Hf1 O6 Pd1 Sr2 (No. 225) by HSE06 hybrid DFT -> theoretical smallest direct band-gap energy Eg,dir 3.23 eV, theoretical band gap in the presence of spin-orbit coupling 3.19 eV, theoretical smallest direct gap including spin–orbit coupling (SOC) 3.19 eV